DFT results

| formula | space group | theory | mean distance between the titanium site and the 6 closest atoms [angstrom] |
|---|---|---|---|
| V2TaTiC4 | C2/m, No. 12 | PBEsol | 2.146 |